Crystal & Space group & Case & Theory & Remark & Result \\
\hline
isolated Kr⁰–Ir⁰ atom pair & - & lowest-energy electronic solution found, vs. two non-interacting atoms & scalar-relativistic r2SCAN & not checked against measurements & interaction energy (0.8 Å apart) 590.7 eV; interaction energy (0.9 Å apart) 364.2 eV; interaction energy (1 Å apart) 227.4 eV \\
Al(CH₃)₂Cl_ad → Al(CH₃)Cl_ad + CH₃_ad on CuAl₂(001) (θ phase, Al-terminated, 2.2 preadsorbed acac/nm²) & - & 1.83 nm² cell, acac: acetylacetonate & harmonic transition-state theory on rev-vdW-DF2 & this method missed its lab check on clean surfaces' barriers; the layer has a lower arrangement that the search missed; the surface itself rearranges; any barrier to entering the layer is left out; may be too fast, as any rise to the separated fragments isn't counted & log10 of the reaction probability per collision from the gas (300 °C, if the layer doesn't block it) -1.2 \\
NiSi2 & Fm-3m & Mo on Ni's site & RPBE & not checked against measurements & isotropic principal value of the elastic dipole (positive if it expands the crystal) 5.9 eV \\
m-ZrO₂ & - & F-on-O substitution, charge 0, spin 1/2, on the O site with 3 Zr at a mean 2.09 Å, about C1 symmetry, nucleus: Zr with 7 O at 2.06 to 2.29 Å, 5.73 Å from the atom with the most spin & r2SCAN on HSE06 geometries & hardly checked against measurements for such a metal; much of the isotropic part may be the PAW potential's error; the isotropic part is numerically unsure by about 3 MHz; the orbital term is left out, and may be large; the isotropic part lacks core polarization; in a test radical the isotropic part was over 25% off the all-electron value & isotropic ⁹¹Zr hyperfine coupling a -5.54 MHz \\
gaseous Mo(cod)(CO)4⁻ & - & doublet, anion of: tetracarbonyl(1,5-cyclooctadiene)molybdenum & ωB97X-D3(BJ) & - & zero-point energy 5.836 eV \\
Si(110) slab with H atoms on the remaining surface sites & - & band of the Si-H stretch of SiH bonded to three Si (2 modes per cell) at the reacting site after the step Cl* + H* → HCl(g) (at two bonded surface atoms (Ge-Cl and Ge-H)), slab model with a cell area of 1.3 nm² & DFT (PBEsol) & not checked against measurements; the product may have lower forms & infrared intensity (per cell, field normal to the surface) 18 km/mol \\
Ir(111)-supported Co3 cluster & - & most stable cluster geometry obtained, surface reaction not included & RPBE & the same calculation in r2SCAN+rVV10 missed its lab check & binding energy per atom against isolated adatoms (positive if bound) 0.31 eV; energy to detach one atom as an isolated adatom 0.73 eV; energy per atom relative to the bulk metal 0.61 eV; binding energy per atom against free atoms (positive if bound) 3.74 eV \\
amorphous Al2O3 with 7.2 OH per nm² & - & C atom (bonded to 3 H and Al; one of 2 alike) of intact adsorbed AlMe2Cl, coverage 0.90 per nm² & r2SCAN ΔSCF on r2SCAN+rVV10 geometries & its lab check passed, but had no case like this; one small patch, and a learned potential made the glass; the surface is metastable, as it has a lower form; a bond of the surface opens & core-level C 1s binding energy (from the vacuum level of the adsorbate-free surface, calibrated to one measured line) 288.45 eV \\
otherwise H-covered GaN(0001) surface at −1.5% biaxial in-plane strain & - & reaction NH2* + H* → NH3(g) (recombinative desorption) at two neighbouring top atoms (Ga-NH2 and Ga-H), 0.75 ML H coverage, 1.02 nm² surface cell & transition-state theory on r2SCAN+rVV10 & this method missed its lab check on barriers; the products lie above the transition state; the surface rearranged as it relaxed & log10 of the rate constant of crossing the barrier in s⁻¹ (700 °C) 5.3; log10 of the rate constant of crossing the barrier in s⁻¹ (900 °C) 6.7; log10 of the rate constant of crossing the barrier in s⁻¹ (1100 °C) 7.8 \\
Sn-O bond breaking by aqueous H₂O₂ in the Sn(OH)₃-OSi(OH)₃ cluster model of Sn silicate without splitting the etchant's O-O bond & - & 3 additional explicit water molecules, 1 M etchant, pathway in which the metal first binds the incoming group & LC-ωPBE-D3(BJ)/SMD//B3LYP-D4 & this method missed its lab check; includes the metal's uptake of water; the metal may hold too few waters; forms with a further bridge, which can be much lower, were left out & Gibbs energy of the reactant complex relative to the separated reactants (25 °C) -35.3 kJ/mol; Gibbs energy of the first transition state relative to the separated reactants (Sn-O forms, 25 °C) -11.4 kJ/mol; Gibbs energy of the first intermediate relative to the separated reactants (with the bond whole and a new group other than water on the metal, 25 °C) -23.2 kJ/mol; Gibbs energy of the second transition state relative to the separated reactants (2 H transfers, 25 °C) 3.9 kJ/mol; Gibbs energy of the second intermediate relative to the separated reactants (with the bond whole and a new group other than water on the metal, 25 °C) -4.4 kJ/mol; Gibbs energy of the third transition state relative to the separated reactants (Sn-O breaks, 25 °C) 19.2 kJ/mol \\
Mg-doped polar orthorhombic ZrO₂ (Pca2₁) with Mg on 9.38% of cation sites and charge-compensating vacancies on 4.69% of O sites & - & fully relaxed Zr₂₉Mg₃O₆₁ supercell, one special quasi-random structure & DFT-LDA & not checked against measurements; a more distorted form of the stress-free polar phase is lower & Hill bulk modulus 186 GPa; Hill shear modulus 80 GPa \\
α-quartz SiO₂ & - & As-Ga pair (As_{Si}–Ga_{Si}), defect charge of 0 & r2SCAN meta-GGA & - & Bader charge of O (one atom 3.0 Å from the defect's centre) -1.35 e; Bader charge of Si (mean over 2 atoms 3.5 Å from the defect's centre) 3.25 e; Bader charge of Si (one atom 3.8 Å from the defect's centre) 3.25 e; Bader charge of Si (one atom 3.9 Å from the defect's centre) 3.25 e; Bader charge of Si (one atom 4.2 Å from the defect's centre) 3.25 e; Bader charge of Si (one atom 4.4 Å from the defect's centre) 3.25 e \\
CaF2 & Fm-3m & Y on Ca's site, with the pure elements as reservoirs & r2SCAN with HSE06 band edges & not checked against measurements & formation energy with Fermi level in mid gap -1.89 eV; most stable charge with Fermi level in mid gap 1 e \\
(100)-(2×1) Si₀.₅Ge₀.₅ with one Cl on each dimer atom & - & etch step (*Si)2GeCl2 + Cl2(g) → (*Si)GeCl3 + *SiCl (Cl2 breaking the Ge-Si back bond; once the site has reacted with 1 Cl2), reactant-state bonds at one Ge centre: r(Ge–Cl) = 2.14/2.24 Å, r(Ge–Si) = 2.37/2.46 Å, cell area = 1.22 nm² & HSE06-D3(BJ)//r2SCAN+rVV10 with a ωB97M-V cluster correction & r2SCAN+rVV10 missed its lab check on barriers; a lower path may exist; includes the strain of a crowded layer; one random arrangement of the alloy & activation barrier (from the adsorbed state) 0.98 eV; transition-state energy (relative to the separated reactants) 0.75 eV; reverse barrier 3.26 eV; overall barrier (largest rise from any state to a later one) 0.98 eV \\
bare Cu(111) & - & one impact of a neutral 75 eV Ar atom, incident along the normal, aimed at a point 0.1 Å from the highest Cu atom, on a line that passes 0.10 Å from Cu at the top and 1.36 Å from Cu 2.1 Å below the top, slab at 0 K, at the moment of the greatest force on the projectile & PBEsol on r2SCAN geometries & not checked against measurements; the pseudopotentials make the closest collision's repulsion too high; one trajectory, not a mean & potential energy (relative to the slab at rest and the projectile far away) 45.75 eV \\
Si dangling bond (Si_2Ge≡Si•) near the interface between nitrided SiO₂ and Si₀.₇₅Ge₀.₂₅(110) strained to the Si lattice & - & 1.0 Å into the Si0.75Ge0.25 from interface 2, Fermi level at the VBM of Si0.75Ge0.25, against H2 molecules & r2SCAN meta-GGA & one site in one model; not checked against measurements & formation energy from the H-passivated site (charge +1) 1.38 eV; formation energy from the H-passivated site (charge 0) 1.10 eV; formation energy from the H-passivated site (charge -1) 1.53 eV \\
reaction HBr* + O* → OH* + Br* on Mo(110) & - & - & r2SCAN+rVV10//rev-vdW-DF2 & the same calculation in rev-vdW-DF2 missed its lab check & activation barrier from the separately adsorbed reactants 0.01 eV \\
gaseous TeBr4 & - & name: tellurium tetrabromide & binary-encounter-Bethe (BEB) theory on Hartree-Fock orbitals with an ωB97M-V threshold & not checked against measurements & total electron-impact ionization cross section at 10 eV 0.103 Å²; total electron-impact ionization cross section at 12 eV 1.00 Å²; total electron-impact ionization cross section at 15 eV 4.06 Å²; total electron-impact ionization cross section at 20 eV 9.31 Å²; total electron-impact ionization cross section at 30 eV 15.4 Å²; total electron-impact ionization cross section at 50 eV 19.5 Å² \\
gaseous GeMe(OMe)2 & - & name: dimethoxo(methyl)germanium & binary-encounter-Bethe (BEB) theory on Hartree-Fock orbitals with an ωB97M-V threshold & not checked against measurements & peak total electron-impact ionization cross section 14.4 Å²; electron energy at the peak of the ionization cross section 80 eV \\
Si dangling bond (back-bonded to two Ge and one O) near the HfO₂/SiO₂/Si₀.₇₅Ge₀.₂₅(001) interface with Si₀.₇₅Ge₀.₂₅ strained to Si & - & 0.4 Å into the Si0.75Ge0.25 from interface 4, the lower (001) face of Si0.75Ge0.25 against SiO2, total charge 0, reaction: Si-F + H2O → Si-OH + HF & r2SCAN+rVV10 & one path at one site in one model; not checked against measurements & energy of the initial state relative to the neutral passivated site alone and H2O in the gas -1.73 eV; energy of the transition state relative to the neutral passivated site alone and H2O in the gas 0.78 eV; energy of the final state relative to the neutral passivated site alone and H2O in the gas 0.36 eV \\
the reaction (CH3)3CNH2* + O* → CH3C(CH2)(CH3)NH2* + OH* on Ru(0001) & - & - & rev-vdW-DF2 & this method missed its lab check & activation barrier from the separately adsorbed reactants 1.46 eV \\
bare a-InGaZnO₄ surface & - & O atom (bonded to C, and to Zn of the surface) of intact adsorbed acetic acid, adsorbed at a surface density of 0.86 × 10¹⁴ per cm² & r2SCAN on r2SCAN+rVV10 geometries & one small patch, and a learned potential made the glass; at best metastable, as a reacted form is lower & Bader charge of O (ground state) -1.25 e; Bader charge of O (with the core hole, counting its charge) -0.72 e; adsorbate's gain of Bader electrons with the core hole (which overstates the charge transfer) 0.17 \\
Y₃Al₅O₁₂ garnet & - & Mo interstitial, each chemical potential set to the energy per atom of the pure element & HSE06 hybrid DFT & a lower state may be missing; an unsure finite-size correction; a hybrid suits this metal reservoir poorly; not checked against measurements & formation energy with Fermi level at valence band top (charge +6) -8.56 eV \\
MoSi₂(101̄1) surface reaction SiHI₂* → SiI₂* + H* (hexagonal crystal structure, Si-terminated slab) & - & - & optB88-vdW//rev-vdW-DF2 & the same calculation in rev-vdW-DF2 missed its lab check; the surface itself rearranges; an adsorbate has partly split; the saddle has no imaginary mode on a rigid slab; the barrier may be too low, as DFT didn't follow the whole path & activation barrier from the adsorbed reactant 0.20 eV \\
bare Co(0001) slab & - & bis(ethylcyclopentadienyl)ruthenium adsorbed on a full inhibitor layer of acetic acid (bound by AcOH → C2H3O2* + ½ H2; 6.8 per nm²), lateral cell area 1.47 nm², under 10 Pa of gas & transition-state theory on rev-vdW-DF2//r2SCAN+rVV10 & not checked against measurements; with estimated vibrations & log10 of the equilibrium fractional coverage by the intact molecule, ignoring reactions (250 °C) -9.7 \\
Ti(CH3C(CH2)CH3)Br3 adsorbed on Al-terminated γ-TiAl(110) & - & - & r2SCAN+rVV10//rev-vdW-DF2 & the same calculation in rev-vdW-DF2 missed its lab check; some starts fell apart, so it may be short-lived; the slab's lower magnetic state isn't used & formation energy (against Ti(s), HBr(g), CH4(g) and H2(g)) -2.70 eV \\
amorphous In-Ga-Zn oxide (In:Ga:Zn = 1:3:2) & - & O atom (neighbours Ga at 1.82 Å (which has 3 O), Ga at 1.87 Å (4 O), Ga at 1.98 Å (4 O); 2.84 Å from the defect) at an O vacancy holding one H (charge +1; as H on metal; the missing O was bonded to 2 Ga and 1 Zn; nearest metals Ga at 2.0 Å, Ga at 2.0 Å, Zn at 2.9 Å, Ga at 3.2 Å and Ga at 3.3 Å) & LAK ΔSCF on r2SCAN geometries & not checked against measurements; a learned potential made the glass; without the cell's charged background, about 0.2 eV higher per unit of positive charge & core-level O 1s binding-energy shift (relative to its element's mean in the defect-free film) 0.66 eV \\
RuAl & Pm-3m & Ga on Ru's site at the antiphase boundary on (112), with a shift of 1/2[11-1], after sliding sideways from the ideal structure & r2SCAN meta-GGA & - & Bader charge of Ga (on the site nearest the fault plane) -0.17 e; distance from Ga to its nearest atom (on the site nearest the fault plane) 2.555 Å; Bader charge of Ga (far from the fault) -0.52 e; distance from Ga to its nearest atom (far from the fault) 2.693 Å; relaxation volume (far from the fault) 2.6 Å³ \\
gas-phase reaction VO(NMe2)3 → V(O)H(NMe2)2 + MeN=CH2 & - & - & PBE0-D3(BJ) & - & magnitude of the transition state's imaginary frequency 152 cm-1; C-H distance in the transition state (breaking bond) 1.925 Å; V-N distance in the transition state (breaking bond) 2.449 Å; V-H distance in the transition state (forming bond) 1.664 Å \\
β-Si₃N₄ & P6₃/m & Be-on-Si substitution, 1E20 defects/cc, defect charge -2, free-carrier scattering off & HSE06 (partly with r2SCAN force constants) + T-matrix and Boltzmann transport & the same calculation in r2SCAN missed its lab check on dopants that give free carriers; the defect's scattering is probably a little low; the change in the bonds probably reaches beyond the atoms calculated; this method makes the pure crystal's conductivity far too high & mean phonon-defect scattering rate from the force-constant change alone (2 THz) 0.091 ns⁻¹; mean phonon-defect scattering rate from the force-constant change alone (3 THz) 1.1 ns⁻¹; mean phonon-defect scattering rate from the force-constant change alone (4 THz) 1.8 ns⁻¹; mean phonon-defect scattering rate from the force-constant change alone (6 THz) 25 ns⁻¹; mean phonon-defect scattering rate from the force-constant change alone (8 THz) 61 ns⁻¹; mean phonon-defect scattering rate from the force-constant change alone (12 THz) 110 ns⁻¹ \\
pristine C54 TiSi₂(001) & - & Si atom (bonded to 2 H and 2 I) of intact adsorbed SiH2I2, adsorbed at a surface density of 0.64 × 10¹⁴ per cm² & PBEsol ΔSCF on r2SCAN+rVV10 geometries & its lab check passed, but had no case like this; the thin slab distorts; the surface is metastable, as it has a lower form; at best metastable, as a reacted form is lower & core-level Si 2p3/2 binding energy (from the Fermi level, calibrated to one measured line) 101.07 eV; core-level Si 2p3/2 binding-energy shift (relative to the substrate's own line) 1.91 eV \\
amorphous WO₃ with 4.1 OH/nm² (model of the native oxide on W) & - & Mo(C6H6)2 adsorbed, lateral cell area 1.46 nm², under 10 Pa of gas & transition-state theory on HSE06-D3(BJ)//r2SCAN+rVV10 & not checked against measurements; a structure isn't fully relaxed; an electron probably moves on adsorption; its electronic state is in doubt; may be too low, as electrons probably enter the slab's coarsely sampled conduction band; one patch of a glass that a learned potential made; the adsorbed molecule is an ion & log10 of the equilibrium fractional coverage by the intact molecule, ignoring reactions (250 °C) -0.4 \\